Simulation summary

non-crystalline SiO2 with 4.1 surface OH groups per square nanometer, reaction O-[C3H9Si]* + Mo(MeCp)(CO)2(NO) → O-Mo(CO)2(NO)* + [C3H9Si]MeCp (Mo(MeCp)(CO)2(NO) = dicarbonyl(methylcyclopentadienyl)(nitrosyl)molybdenum) at a full inhibitor layer of (dimethylamino)trimethylsilane (bound by SiMe3(NMe2) + H* → SiC3H9* + C2H7N; 2.8 per nm²), surface cell area 1.45 nm², p = 10 Pa by transition-state theory on optB88-vdW//r2SCAN+rVV10 (remark: not checked against measurements; from a constrained structure, not a true saddle; one patch of a glass that a learned potential made; the final products' energy is unknown; the slab has a lower form; with estimated vibrations) => log10 of the net rate per site in s⁻¹ at 150 °C, ignoring competing reactions -42.8, log10 of the net rate per site in s⁻¹ at 250 °C, ignoring competing reactions -34.9, log10 of the net rate per site in s⁻¹ at 350 °C, ignoring competing reactions -29.5
bare (100) face of TiN, reaction [C2F3O2]* + Mo(CO)6 → [C2F3O2]Mo(CO)5* + CO at a full inhibitor layer of CF3COOH (bound by CF3COOH → C2O2F3* + ½ H2; 5.6 per nm²), surface cell area 1.78 nm², p = 10 Pa by transition-state theory on rev-vdW-DF2//r2SCAN+rVV10 (remark: not checked against measurements; from a constrained structure, not a true saddle; the final products' energy is unknown; with estimated vibrations) => log10 of the net rate per site in s⁻¹ at 150 °C, ignoring competing reactions -85.5, log10 of the net rate per site in s⁻¹ at 250 °C, ignoring competing reactions -69.6, log10 of the net rate per site in s⁻¹ at 350 °C, ignoring competing reactions -58.7
non-crystalline TiO2 with 4.1 surface OH groups per square nanometer, reaction Ru(cymene)(chd) → Ru(cymene)* + chd (Ru(cymene)(chd) = (1,3-cyclohexadiene)(p-cymene)ruthenium), surface cell area 1.46 nm², p = 10 Pa by transition-state theory on r2SCAN+rVV10 (remark: this method missed its lab check on sticking probabilities; a higher saddle may lie on the way; a lower path may exist; a spin crossing wasn't calculated; one patch of a glass that a learned potential made; the saddle covers only part of the step) => log10 of the net rate per site in s⁻¹ at 150 °C, ignoring competing reactions -7.2, log10 of the net rate per site in s⁻¹ at 250 °C, ignoring competing reactions -5.9, log10 of the net rate per site in s⁻¹ at 350 °C, ignoring competing reactions -5.0, log10 of the net rate per site in s⁻¹ at 450 °C, ignoring competing reactions -4.4
hydroxylated monoclinic HfO2(-111), with 2.3 terminal OH and 2.3 bridging OH per nm², reaction O-[C3H9Si]* + MoCl5 → O-MoCl4* + [C3H9Si]Cl at a full inhibitor layer of (dimethylamino)trimethylsilane (bound by SiMe3(NMe2) + H* → SiC3H9* + C2H7N; 3.1 per nm²), less one molecule per cell,, 1.31 nm² cell, gas at 10 Pa by transition-state theory on r2SCAN+rVV10 (remark: not checked against measurements; other bonds change too; the reference layer relaxed to a lower form; with estimated vibrations) => log10 of the net rate per site in s⁻¹ at 250 °C, ignoring competing reactions 2.8, log10 of the net rate per site in s⁻¹ at 400 °C, ignoring competing reactions 1.7, log10 of the net rate per site in s⁻¹ at 550 °C, ignoring competing reactions 1.0
Ru(0001) + (2×2)-O_hcp at θ = 1/4, reaction HfCp(NMe2)3 → Hf(NMe2)3* + C5H5* (HfCp(NMe2)3 = (cyclopentadienyl)tris(dimethylamido)hafnium), surface cell area 1.01 nm², p = 10 Pa by transition-state theory on optB88-vdW//r2SCAN+rVV10 (remark: r2SCAN+rVV10 missed its lab check on sticking probabilities; crowded by its periodic images; from a constrained structure, not a true saddle; the adsorbed molecule has a nearly broken bond; the product can fall back, so it assumes a further step that takes 1 s; with estimated vibrations) => log10 of the net rate per site in s⁻¹ at 150 °C, ignoring competing reactions 4.1, log10 of the net rate per site in s⁻¹ at 250 °C, ignoring competing reactions 4.1, log10 of the net rate per site in s⁻¹ at 350 °C, ignoring competing reactions 1.7, log10 of the net rate per site in s⁻¹ at 450 °C, ignoring competing reactions -1.1
clean Ta(110) surface, reaction Hf(NMe2)4 → HfC6H18N3* + C2H5N* + H* (in which further bonds part too; Hf(NMe2)4 = tetrakis(dimethylamido)hafnium), surface cell area 1.23 nm², p = 10 Pa by transition-state theory on rev-vdW-DF2//r2SCAN+rVV10 (remark: this method missed its lab check on sticking probabilities; crowded by its periodic images; other bonds change too; with estimated vibrations) => log10 of the net rate per site in s⁻¹ at 150 °C, ignoring competing reactions 4.1, log10 of the net rate per site in s⁻¹ at 250 °C, ignoring competing reactions 4.1, log10 of the net rate per site in s⁻¹ at 350 °C, ignoring competing reactions 4.0, log10 of the net rate per site in s⁻¹ at 450 °C, ignoring competing reactions 4.0
non-crystalline Al2O3 with 7.2 surface OH groups per square nanometer, reaction MoCl5 → MoCl4* + Cl* at a full inhibitor layer of pinacolborane (bound by HBpin + H* → BC6H12O2* + H2; 2.7 per nm²), less one molecule per cell,, surface cell area 1.11 nm², p = 10 Pa by transition-state theory on HSE06-D3(BJ)//r2SCAN+rVV10 (remark: not checked against measurements; from a constrained structure, not a true saddle; one patch of a glass that a learned potential made; the product can fall back, so it assumes a further step that takes 1 s; the slab has a lower form; with estimated vibrations) => log10 of the net rate per site in s⁻¹ at 250 °C, ignoring competing reactions -7.3, log10 of the net rate per site in s⁻¹ at 400 °C, ignoring competing reactions -8.8, log10 of the net rate per site in s⁻¹ at 550 °C, ignoring competing reactions -9.7
hydroxylated monoclinic ZrO2(-111), with 4.5 bridging OH per nm², carrying the product of O-H* + RuCpEt(CO)2 → O-RuEt(CO)2* + CpH, reaction RuEt(CO)2* + H2 → RuH(CO)2* + C2H6, 1.33 nm² cell, gas at 10 Pa by transition-state theory on HSE06-D3(BJ)//r2SCAN+rVV10 (remark: not checked against measurements; a higher saddle may lie on the way; the reference surface relaxed to a lower form) => log10 of the net rate per site in s⁻¹ at 150 °C, ignoring competing reactions -3.9, log10 of the net rate per site in s⁻¹ at 250 °C, ignoring competing reactions -2.7, log10 of the net rate per site in s⁻¹ at 350 °C, ignoring competing reactions -2.0, log10 of the net rate per site in s⁻¹ at 450 °C, ignoring competing reactions -1.4
clean Cu(111) surface, reaction Ru(tmm)(CO)3 → Ru(CO)3* + tmm* (Ru(tmm)(CO)3 = tricarbonyl(trimethylenemethane)ruthenium) at a full inhibitor layer of butyltrihydroxysilane (bound by Si(nBu)(OH)3 → SiC4H11O3* + ½ H2; 5.4 per nm²), less one molecule per cell,, surface cell area 1.48 nm², p = 10 Pa by transition-state theory on optB88-vdW//r2SCAN+rVV10 (remark: not checked against measurements; a lower path may exist; a surface atom is drawn up, over an unknown barrier; from a constrained structure, not a true saddle; its electronic state is in doubt; the final products' energy is unknown; the inhibitors move aside, over an unknown barrier; the reference layer relaxed to a lower form; with estimated vibrations) => log10 of the net rate per site in s⁻¹ at 150 °C, ignoring competing reactions -40.2, log10 of the net rate per site in s⁻¹ at 250 °C, ignoring competing reactions -32.6, log10 of the net rate per site in s⁻¹ at 350 °C, ignoring competing reactions -27.4
amorphous Si3N4 with 4.3 NH2 and 4.3 NH per nm², reaction N-H* + MoCl5 → N-MoCl4* + HCl at a full inhibitor layer of phenol (bound by phenol → C6H5O* + H*; 1.7 per nm²), 1.16 nm² cell, gas at 10 Pa by transition-state theory on HSE06-D3(BJ)//r2SCAN+rVV10 (remark: not checked against measurements; its edge-sharing tetrahedra may be unusually reactive; one patch of a glass that a learned potential made; the slab has a lower form; with estimated vibrations) => log10 of the net rate per site in s⁻¹ at 250 °C, ignoring competing reactions 4.1, log10 of the net rate per site in s⁻¹ at 400 °C, ignoring competing reactions 4.0, log10 of the net rate per site in s⁻¹ at 550 °C, ignoring competing reactions 3.3
model native oxide of Mo: a-MoO3, 4.1 OH nm⁻², reaction O-H* + Hf(MeCp)2Me2 → O-Hf(MeCp)Me2* + MeCpH (Hf(MeCp)2Me2 = dimethylbis(methylcyclopentadienyl)hafnium), surface cell area 1.46 nm², p = 10 Pa by transition-state theory on r2SCAN+rVV10 (remark: this method missed its lab check on sticking probabilities; an upper limit; from a constrained structure, not a true saddle; one patch of a glass that a learned potential made; with estimated vibrations) => log10 of the net rate per site in s⁻¹ at 150 °C, ignoring competing reactions -2.0, log10 of the net rate per site in s⁻¹ at 250 °C, ignoring competing reactions -1.9, log10 of the net rate per site in s⁻¹ at 350 °C, ignoring competing reactions -1.9, log10 of the net rate per site in s⁻¹ at 450 °C, ignoring competing reactions -1.8
clean W(110) surface, reaction [C4H9S]* + HfCl4 → Cl* + [C4H9S]HfCl3* at a full inhibitor layer of butanethiol (bound by BuSH → C4H9S* + ½ H2; 6.1 per nm²), less one molecule per cell,, surface cell area 1.48 nm², p = 10 Pa by transition-state theory on r2SCAN+rVV10 (remark: not checked against measurements; from a constrained structure, not a true saddle; the product can fall back, so it assumes a further step that takes 1 s; the reference layer relaxed to a lower form; the top may be a constrained point on the way into the layer; with estimated vibrations) => log10 of the net rate per site in s⁻¹ at 150 °C, ignoring competing reactions -4.4, log10 of the net rate per site in s⁻¹ at 250 °C, ignoring competing reactions -3.8, log10 of the net rate per site in s⁻¹ at 350 °C, ignoring competing reactions -4.5
bare Mo(110), reaction C3H4F3S* → C3H4F3* + S* at a full inhibitor layer of CF3C2H4SH (bound by CF3C2H4SH → C3H4SF3* + ½ H2; 5.9 per nm²), 1.54 nm² cell by transition-state theory on r2SCAN+rVV10 (remark: this method missed its lab check on layers' densities and losses; the loss may only thin the layer; the product can fall back, so it assumes a further step that takes 1 s; the products may lie far above their lowest places; the top and products are at different molecules of the layer; with estimated vibrations) => log10 of the net rate per site in s⁻¹ at 150 °C, ignoring competing reactions 4.9, log10 of the net rate per site in s⁻¹ at 250 °C, ignoring competing reactions 4.2, log10 of the net rate per site in s⁻¹ at 350 °C, ignoring competing reactions 3.5, log10 of the net rate per site in s⁻¹ at 450 °C, ignoring competing reactions 3.0
Si(100)-2×1 fully covered by H–Si–Si–NH2 dimers with the same orientation along the row, reaction N-H* + Hf(NMe2)4 → N-Hf(NMe2)3* + HNMe2 (Hf(NMe2)4 = tetrakis(dimethylamido)hafnium) at a full inhibitor layer of butanethiol (bound by BuSH + NH2* → C4H9S* + NH3; 3.4 per nm²), less one molecule per cell,, surface cell area 1.18 nm², p = 10 Pa by transition-state theory on optB88-vdW//r2SCAN+rVV10 (remark: not checked against measurements; an unconfirmed saddle; the separated products may be too high; with estimated vibrations) => log10 of the net rate per site in s⁻¹ at 150 °C, ignoring competing reactions -4.2, log10 of the net rate per site in s⁻¹ at 250 °C, ignoring competing reactions -4.7, log10 of the net rate per site in s⁻¹ at 350 °C, ignoring competing reactions -5.0
native oxide of Co metal (wurtzite CoO(0001) model, 5.7 bridging OH groups per nm²), reaction O-H* + HfCp(NMe2)3 → O-Hf(NMe2)3* + CpH (HfCp(NMe2)3 = (cyclopentadienyl)tris(dimethylamido)hafnium), surface cell area 1.40 nm², p = 10 Pa by transition-state theory on optB88-vdW//r2SCAN+rVV10 (remark: r2SCAN+rVV10 missed its lab check on sticking probabilities; a higher saddle may lie on the way; a lower path may exist; includes a rearrangement of the surface; this method nearly closes the oxide's gap; with estimated vibrations) => log10 of the net rate per site in s⁻¹ at 150 °C, ignoring competing reactions 2.7, log10 of the net rate per site in s⁻¹ at 250 °C, ignoring competing reactions 1.0, log10 of the net rate per site in s⁻¹ at 350 °C, ignoring competing reactions -0.2, log10 of the net rate per site in s⁻¹ at 450 °C, ignoring competing reactions -1.0
bare cubic TaN(100), distorted, reaction [C5H14NSi]* + Hf(NMe2)4 → NMe2* + [C5H14NSi]Hf(NMe2)3* (Hf(NMe2)4 = tetrakis(dimethylamido)hafnium) at a full inhibitor layer of (dimethylamino)trimethylsilane (bound by SiMe3(NMe2) → SiC5H14N* + ½ H2; 1.9 per nm²), surface cell area 1.54 nm², p = 10 Pa by transition-state theory on optB88-vdW//r2SCAN+rVV10 (remark: not checked against measurements; an upper limit; from a constrained structure, not a true saddle; its electronic state is in doubt; the final products' energy is unknown; the ideal slab's distortion is peculiar to this cell; the true top may be higher; with estimated vibrations) => log10 of the net rate per site in s⁻¹ at 150 °C, ignoring competing reactions -28.1, log10 of the net rate per site in s⁻¹ at 250 °C, ignoring competing reactions -24.4, log10 of the net rate per site in s⁻¹ at 350 °C, ignoring competing reactions -21.8